At the LDA+U level, CoLi2O4Ti (space group C2/m) shows a magnetic moment of 0.38 μB per atom.

At the DFT (PBEsol) level, Co2Fe3Ni7 (space group P-4m2) ((001) in-plane biaxial strain of -2.4%) shows a magnetic moment of 1.32 μB per atom.

According to DFT (PBE), MoO5P (space group P4/n) has a magnetic moment of 0.14 μB per atom.

According to DFT (r2SCAN), CdCu2MgO4 (space group Pm) has a magnetic moment of 0.25 μB per atom.